{"compound": "trigonal Ni2Al3", "space_group": "P-3m1, No. 164", "system": "unsupported Ø 1.19 nm nanowire with [0001] axial orientation, made, 40 atoms per unit cell, composition Al24Ni16", "method": "RPBE on rescaled r2SCAN geometries", "remark": "not checked against measurements", "excess energy over the bulk crystal (0 K) [eV/atom]": 0.480, "excess energy per nominal surface area (0 K) [J/m²]": 1.64}
{"compound": "cubic AuAl2 (purple gold)", "space_group": "Fm-3m, No. 225", "system": "unsupported Ø 0.47 nm nanowire with [110] axial orientation, made, 4 atoms per unit cell, composition Al3Au", "method": "RPBE on rescaled r2SCAN geometries", "remark": "not checked against measurements; partly reconstructed from the ideal cut", "excess energy over the bulk crystal (0 K, surplus atoms referred to Al metal) [eV/atom]": 1.026, "excess energy per nominal surface area (0 K, surplus atoms referred to Al metal) [J/m²]": 1.03}
{"compound": "Al3Ir", "space_group": "P63/mmc", "system": "free-standing 0.46 nm thick (10-10) film, 4 atomic layers, both faces Al-terminated", "method": "PBEsol on rescaled r2SCAN geometries", "remark": "not checked against measurements; partly reconstructed from the ideal cut", "excess energy over the bulk crystal (0 K, surplus atoms referred to Al metal) [eV/atom]": 0.626, "excess energy per nominal surface area (0 K, surplus atoms referred to Al metal) [J/m²]": 1.52}
{"compound": "cubic OsSi (osmium monosilicide)", "space_group": "Pm-3m, No. 221", "system": "freestanding 1.91-nm-thick (100)-oriented thin film, 13 atomic planes thick, silicon outermost on each side", "method": "r2SCAN meta-GGA", "remark": "not checked against measurements; magnetic here, unlike the bulk, perhaps spuriously", "excess energy over the bulk crystal (0 K, surplus atoms referred to diamond Si) [eV/atom]": 0.191, "excess energy per nominal surface area (0 K, surplus atoms referred to diamond Si) [J/m²]": 2.30}
{"compound": "Cu3Al", "space_group": "Pmmn", "system": "free-standing 0.42 nm thick (100) film, with the a axis shorter than b, 2 atomic layers", "method": "RPBE on rescaled r2SCAN geometries", "remark": "not checked against measurements", "excess energy over the bulk crystal (0 K) [eV/atom]": 0.400, "excess energy per nominal surface area (0 K) [J/m²]": 1.07}
{"compound": "trigonal Pd2Al3", "space_group": "P-3m1, No. 164", "system": "freestanding 0.84-nm-thick (11-20)-oriented thin film, thickness of 4 atomic planes", "method": "PBEsol on rescaled r2SCAN geometries", "remark": "not checked against measurements", "excess energy over the bulk crystal (0 K) [eV/atom]": 0.358, "excess energy per nominal surface area (0 K) [J/m²]": 1.53}
{"compound": "cubic Au (gold)", "space_group": "Fm-3m, No. 225", "system": "unsupported Ø 2.05 nm nanowire with [110] axial orientation, made, 55-atom repeat unit", "method": "PBEsol on rescaled r2SCAN geometries", "remark": "not checked against measurements", "excess energy over the bulk crystal (0 K) [eV/atom]": 0.233, "excess energy per nominal surface area (0 K) [J/m²]": 1.11}
{"compound": "WSi2", "space_group": "I4/mmm", "system": "free-standing 2.04 nm diameter [100] nanowire, 78 atoms per repeat, as W26Si52", "method": "r2SCAN meta-GGA", "remark": "not checked against measurements; magnetic here, unlike the bulk, perhaps spuriously", "excess energy over the bulk crystal (0 K) [eV/atom]": 0.461, "excess energy per nominal surface area (0 K) [J/m²]": 2.80}
{"compound": "cubic Al2Sc", "space_group": "Fd-3m, No. 227", "system": "freestanding 1.96-nm-thick (111)-oriented thin film, 17-atomic-layer slab, Al-terminated on both sides, unrelaxed spacing of 1.64 Å to the subsurface Sc layer", "method": "RPBE on rescaled r2SCAN geometries", "remark": "not checked against measurements", "excess energy over the bulk crystal (0 K, surplus atoms referred to Al metal) [eV/atom]": 0.097, "excess energy per nominal surface area (0 K, surplus atoms referred to Al metal) [J/m²]": 0.82}
{"compound": "Re", "space_group": "P63/mmc", "system": "free-standing 1.05 nm thick (10-11) film, 10 atomic layers, both faces Re-terminated and cut 0.35 Å above the next layer", "method": "RPBE on rescaled r2SCAN geometries", "remark": "not checked against measurements", "excess energy over the bulk crystal (0 K) [eV/atom]": 0.552, "excess energy per nominal surface area (0 K) [J/m²]": 3.11}
{"compound": "cubic Mo3Si (trimolybdenum silicide)", "space_group": "Pm-3n, No. 223", "system": "freestanding 1.16-nm-thick (100)-oriented thin film, 9-layer slab, Mo/Si-terminated on both sides", "method": "RPBE on rescaled r2SCAN geometries", "remark": "not checked against measurements", "excess energy over the bulk crystal (0 K, surplus atoms referred to diamond Si) [eV/atom]": 0.326, "excess energy per nominal surface area (0 K, surplus atoms referred to diamond Si) [J/m²]": 2.05}
{"compound": "cubic HfN (hafnium mononitride)", "space_group": "Fm-3m, No. 225", "system": "freestanding 0.65-nm-thick (111)-oriented thin film, 5 atomic planes thick, hafnium outermost on each side", "method": "RPBE on rescaled r2SCAN geometries", "remark": "not checked against measurements", "excess energy over the bulk crystal (0 K, surplus atoms referred to Hf metal) [eV/atom]": 0.428, "excess energy per nominal surface area (0 K, surplus atoms referred to Hf metal) [J/m²]": 1.91}
{"compound": "orthorhombic ZrSi2 (zirconium disilicide)", "space_group": "Cmcm, No. 63", "system": "unsupported Ø 0.59 nm nanowire with [001] axial orientation, made, 6 atoms per unit cell, composition Zr2Si4", "method": "r2SCAN meta-GGA", "remark": "not checked against measurements; magnetic here, unlike the bulk, perhaps spuriously", "excess energy over the bulk crystal (0 K) [eV/atom]": 1.144, "excess energy per nominal surface area (0 K) [J/m²]": 1.62}
{"compound": "cubic Ni (nickel)", "space_group": "Fm-3m, No. 225", "system": "unsupported Ø 0.56 nm nanowire with [111] axial orientation, made, 14-atom repeat unit", "method": "DFT (PBEsol)", "remark": "not checked against measurements", "excess energy over the bulk crystal (0 K) [eV/atom]": 1.378, "excess energy per nominal surface area (0 K) [J/m²]": 2.96}
{"compound": "Pt2Al3", "space_group": "P-3m1", "system": "free-standing 0.21 nm thick (01-12) film, 3 atomic layers", "method": "RPBE on rescaled r2SCAN geometries", "remark": "not checked against measurements", "excess energy over the bulk crystal (0 K) [eV/atom]": 1.169, "excess energy per nominal surface area (0 K) [J/m²]": 1.21}
{"compound": "tetragonal Ta2Si (ditantalum silicide)", "space_group": "I4/mcm, No. 140", "system": "freestanding 1.6-nm-thick (110)-oriented thin film, 15-atomic-layer slab, Ta-terminated on both sides, unrelaxed spacing of 0.75 Å to the subsurface Si layer", "method": "PBEsol on rescaled r2SCAN geometries", "remark": "not checked against measurements", "excess energy over the bulk crystal (0 K, surplus atoms referred to diamond Si) [eV/atom]": 0.265, "excess energy per nominal surface area (0 K, surplus atoms referred to diamond Si) [J/m²]": 2.14}
{"compound": "orthorhombic Ni2Si (dinickel silicide)", "space_group": "Pnma, No. 62", "system": "freestanding 0.92-nm-thick (010)-oriented thin film, thickness of 5 atomic planes", "method": "r2SCAN meta-GGA", "remark": "not checked against measurements", "excess energy over the bulk crystal (0 K) [eV/atom]": 0.316, "excess energy per nominal surface area (0 K) [J/m²]": 2.19}
{"compound": "Os2Al3", "space_group": "I4/mmm", "system": "free-standing 0.88 nm thick (110) film, 4 atomic layers", "method": "RPBE on rescaled r2SCAN geometries", "remark": "not checked against measurements", "excess energy over the bulk crystal (0 K) [eV/atom]": 0.389, "excess energy per nominal surface area (0 K) [J/m²]": 1.95}
{"compound": "PtAl2", "space_group": "Fm-3m", "system": "free-standing 0.46 nm diameter [110] nanowire, 4 atoms per repeat, as Al3Pt", "method": "PBEsol on rescaled r2SCAN geometries", "remark": "not checked against measurements", "excess energy over the bulk crystal (0 K, surplus atoms referred to Al metal) [eV/atom]": 1.501, "excess energy per nominal surface area (0 K, surplus atoms referred to Al metal) [J/m²]": 1.61}
{"compound": "PdSi", "space_group": "Pnma", "system": "free-standing 1.23 nm thick (001) film, 16 atomic layers, both faces Si-terminated and cut 0.73 Å above the next Pd layer", "method": "PBEsol on rescaled r2SCAN geometries", "remark": "not checked against measurements", "excess energy over the bulk crystal (0 K) [eV/atom]": 0.270, "excess energy per nominal surface area (0 K) [J/m²]": 1.81}
{"compound": "cubic TaN (tantalum mononitride)", "space_group": "Fm-3m, No. 225", "system": "freestanding 0.44-nm-thick (100)-oriented thin film, thickness of 2 atomic planes", "method": "r2SCAN meta-GGA", "remark": "not checked against measurements", "excess energy over the bulk crystal (0 K) [eV/atom]": 0.310, "excess energy per nominal surface area (0 K) [J/m²]": 1.03}
{"compound": "hexagonal TaSi2 (tantalum disilicide)", "space_group": "P6_222, No. 180", "system": "freestanding 1.61-nm-thick (10-10)-oriented thin film, 23 atomic layers, symmetric Si termination, as-cut d12 = 0.66 Å to the subsurface Si layer", "method": "RPBE on rescaled r2SCAN geometries", "remark": "not checked against measurements", "excess energy over the bulk crystal (0 K, surplus atoms referred to diamond Si) [eV/atom]": 0.203, "excess energy per nominal surface area (0 K, surplus atoms referred to diamond Si) [J/m²]": 1.78}
{"compound": "tetragonal TiAl (titanium monoaluminide)", "space_group": "P4/mmm, No. 123", "system": "unsupported Ø 1.28 nm nanowire with [100] axial orientation, made, indexed to the four-atom unit cell, 32 atoms per translational repeat, i.e. Al16Ti16", "method": "r2SCAN meta-GGA", "remark": "not checked against measurements; magnetic here, unlike the bulk, perhaps spuriously", "excess energy over the bulk crystal (0 K) [eV/atom]": 0.681, "excess energy per nominal surface area (0 K) [J/m²]": 2.18}
{"compound": "orthorhombic IrSi (iridium monosilicide)", "space_group": "Pnma, No. 62", "system": "freestanding 1.94-nm-thick (100)-oriented thin film, 21-atomic-layer slab, Si-terminated on both sides, unrelaxed spacing of 1.00 Å to the subsurface Ir layer", "method": "RPBE on rescaled r2SCAN geometries", "remark": "not checked against measurements", "excess energy over the bulk crystal (0 K) [eV/atom]": 0.214, "excess energy per nominal surface area (0 K) [J/m²]": 2.30}